With GGA-PBEsol, we obtain for the Cl6K5Rb (010) surface (C2/m) (film 20.0 angstroms in thickness) a conduction band minimum below the vacuum level of 1.42 eV.

With LDA, we obtain for Ge2Hf3N8Si (C2/m) (remark: doubtful: it includes the strain energy of another functional's geometry) an energy relative to the composition-weighted average of Ge5SiN8 and Hf5SiN8 in their R-3m forms of 122.0 meV per atom.

Calculations on Sn substituting for Al in PtCuAl4 (I422) (1 in 16) with LDA yield a DOS within ~0.4 eV of E_F of 0.351 states/eV per atom.

Calculations on ordered Zr0.5Ti0.5Se2 (P2/m) with LDA (remark: doubtful: it includes the strain energy of another functional's geometry) yield a ΔH_f of -1.23 eV per atom.

With GGA-PBE, we obtain for the point defect Bi_Se in a sheet of ordered AlTe0.5Se0.5 (1 in every 12 substituted) (remark: doubtful) a conduction band minimum below the vacuum level of 4.86 eV.

Calculations on a free-standing 2D crystal of HfSe6Sn2 (C2/m) (2 ML) with PET-OMAD-S+D3(BJ) (machine-learned potential) yield an energy of cleavage of 0.62 J/m^2.

With GGA-PBE, we obtain for the neutral point defect H_i in C5Hf8 (R-3m) (supercell of 26 atoms) (remark: doubtful: the average over energy may be far from the value at the Fermi level itself, and can even change the other way) a DOS within ~0.4 eV of E_F of 0.375 states/eV per atom.

With GGA-PBE, we obtain for the monoclinic Ga2O3 (100) surface (film 11.9 angstroms in thickness) (remark: doubtful: it includes the strain energy of another functional's geometry) a surface energy of 0.51 J/m^2.

With rSCAN, we obtain for Tl substituting for Pb (site 1 of 4) in Pb2ZnO3 (P4mm) (25% Tl) a calculated HOMO-LUMO energy gap ΔE_HL of 0.000 eV.

Calculations on the CeS2Ti (11-20) surface (R-3m) (film 7.5 angstroms in thickness) with GGA-PBEsol yield an avg. NN distance r_NN of 2.466 angstrom, a film thickness (nucleus to nucleus) of 5.827 angstrom and a minimum distance between any two atoms of 2.288 angstrom.

Calculations on Bi substituting for Sn in Sn2GeSe6 (P-3m1) (1 in 8) with PET-OMat-S (machine-learned potential) (remark: doubtful: it includes the strain energy of another functional's geometry) yield a substitution energy of 0.82 eV.

Calculations on the (11-20) surface of HfMoN2 (P-6m2) (8.8 Å film) with revPBE yield a DOS within ~0.2 eV of E_F of 0.438 states/eV per atom.